[LAK] wurtzite AlN (P63mc), -2% biaxial strain in the (0001) plane: directionally averaged hole effective mass (harmonic mean) = 0.948 m_e, strain energy E_s = 14.34 meV per atom, average in-plane stress (σ_xx + σ_yy)/2 (tensile > 0) = -10.88 GPa
[DFT-PBEsol] rock-salt CaS (Fm-3m): directionally averaged hole effective mass (harmonic mean) = 0.473 m_e, Voigt–Reuss–Hill shear modulus = 41.91 GPa, Hill-averaged Young's modulus = 102.5 GPa, single-crystal elastic constant C11 = 138.9 GPa, single-crystal elastic constant C12 = 23.00 GPa
[SCAN] Pb2MgSe2Te (I4/mmm): directionally averaged hole effective mass (harmonic mean) = 0.256 m_e
[GLLB-SC] rock-salt CaO (Fm-3m), +0.8% uniaxial strain along [111]: directionally averaged hole effective mass (harmonic mean) = 0.990 m_e
[PW91] magnesium germanium nitride (MgGeN2) (R-3m, #166): directionally averaged hole effective mass (harmonic mean) = 0.706 m_e
[DFT (LDA)] NaCl-type strontium oxide: directionally averaged hole effective mass (harmonic mean) = 0.807 m_e
[WC] cubic boron arsenide (F-43m, #216), (111) biaxial strain, ε_∥ = +2.4%, ε_⊥ = 0: directionally averaged hole effective mass (harmonic mean) = 0.246 m_e
[RPBE] rock-salt BaS (Fm-3m): directionally averaged hole effective mass (harmonic mean) = 0.621 m_e
[DFT (LDA)] Ba2CuO2I (R-3m) (remark: doubtful): directionally averaged hole effective mass (harmonic mean) = 4.626 m_e
[DFT-PBEsol] half-Heusler ScNiSb (F-43m), at 5 GPa (remark: doubtful: the gap is so narrow that the bands may be inverted): directionally averaged hole effective mass (harmonic mean) = 0.368 m_e
[DFT (LDA)] LiBaAs (P-6m2, #187), at 1.5 GPa: directionally averaged hole effective mass (harmonic mean) = 0.127 m_e
[DFT (LDA)] GaAl2N3 (I4/mmm, #139): directionally averaged hole effective mass (harmonic mean) = 0.715 m_e